C₇H₃ClN₂O₂ (P1̄), under 4.5 GPa; DD-PBE0; calculated band gap: 4.43 eV
Pt-Ni-Zn compound Pt₃NiZn (Cmcm), ferromagnetic; optPBE-vdW; calculated band gap: 0.00 eV
rubidium barium phosphide (RbBaP) (F4̄3m); HSE; calculated band gap: 1.61 eV
W₃S₂Se₂Te₂ (P3m1); HSE06+D3(BJ); calculated band gap: 0.27 eV
La4Ag3Au (P4/mmm), at 1 GPa; HSE; calculated band gap: 0.00 eV
La-Ir-Cu-Ga compound La₂Ir₃CuGa₄ (P4̄m2), biaxial ε_∥ = -2%, (110) plane; r²SCAN; calculated band gap: 0.00 eV
cobalt silicide (Co₃Si) (P6₃/mmc), -1.5% uniaxial strain parallel to [11̄00]; HSE; calculated band gap: 0.00 eV; vs lab value: unstrained Co3Si (phase not stated): band gap = 0 eV (metallic, no gap)
LaY₃Ge₂Mo₂O₁₆ (C2), +3% biaxial strain parallel to (010), zero out-of-plane strain; HSE; calculated band gap: 3.63 eV
Pt-Ni compound PtNi₈ (I4/mmm), ferromagnetic; HSE; calculated band gap: 0.00 eV
sodium gallium phosphide (NaGaP) (C2/m); r²SCAN; calculated band gap: 0.77 eV
strontium lead telluride (Sr₄PbTe₅) (I4/mmm); HSE; calculated band gap: 1.88 eV
CoPtIr₂Ge₂Si₆ (Pm), biaxial ε_∥ = -2%, (001) plane; HSE; calculated band gap: 0.00 eV